Simulation summary

r2SCAN meta-GGA run on amorphous In-Ga oxide (In:Ga = 1:5), O atom (bonded to 2 In and 2 Ga; 2.40 Å from the defect) at an O vacancy holding one H (charge +1; as H on metal; the missing O was bonded to 4 Ga; nearest metals Ga at 1.9 Å, Ga at 2.2 Å, Ga at 2.3 Å, Ga at 2.5 Å and Ga at 3.3 Å) (remark: not checked against measurements; a learned potential made the glass; without the cell's charged background, about 0.2 eV higher per unit of positive charge; with the core hole its sign may differ) finished: initial-state O 1s core-level shift (CLS) from the mean O binding energy in the defect-free film = 0.53 eV, initial-state ΔBE(O 1s) vs. the same atom without the defect = 0.33 eV
r2SCAN meta-GGA run on amorphous multicomponent oxide with In, Ga and Zn cations in a mole ratio of 1:4:1, O atom (of a hydroxyl; neighbours Ga at 1.93 Å (which has 5 O), In at 2.30 Å (6 O); H at 0.967 Å; 0.97 Å from the defect) at interstitial H (charge +1; as a hydroxyl; nearest metals Ga at 2.4 Å, In at 2.8 Å, Ga at 2.8 Å, Ga at 3.0 Å and In at 3.1 Å) (remark: not checked against measurements; a learned potential made the glass; without the cell's charged background, about 0.2 eV higher per unit of positive charge; with the core hole its sign may differ) finished: initial-state O 1s core-level shift (CLS) from the mean O binding energy in the defect-free film = 0.69 eV, initial-state ΔBE(O 1s) vs. the same atom without the defect = 1.22 eV
r2SCAN meta-GGA run on amorphous multicomponent oxide with In, Ga and Zn cations in a mole ratio of 3:2:1, O atom (bonded to 2 In and 2 Ga; 2.44 Å from the defect) at interstitial H (charge -1; as H on metal; nearest metals Ga at 1.7 Å, Zn at 1.7 Å, Ga at 2.4 Å, In at 2.9 Å and In at 2.9 Å) (remark: not checked against measurements; a learned potential made the glass; usually not the lowest form at this charge; without the cell's charged background, about 0.2 eV higher per unit of positive charge; with the core hole its sign may differ) finished: initial-state O 1s core-level shift (CLS) from the mean O binding energy in the defect-free film = 0.07 eV, initial-state ΔBE(O 1s) vs. the same atom without the defect = -0.35 eV
r2SCAN meta-GGA run on amorphous oxide of Ga and Zn in the atomic ratio 2:1, O atom (bonded to 3 Ga; 3.19 Å from the defect) at an O vacancy holding one H (charge -1; as H on metal; the missing O was bonded to 3 Ga; nearest metals Ga at 1.6 Å, Ga at 1.7 Å, Ga at 2.2 Å, Zn at 3.3 Å and Ga at 3.5 Å) (remark: not checked against measurements; a learned potential made the glass; metals trap two of the electrons; without the cell's charged background, about 0.2 eV higher per unit of positive charge; with the core hole its sign may differ) finished: initial-state O 1s core-level shift (CLS) from the mean O binding energy in the defect-free film = 0.26 eV, initial-state ΔBE(O 1s) vs. the same atom without the defect = -0.48 eV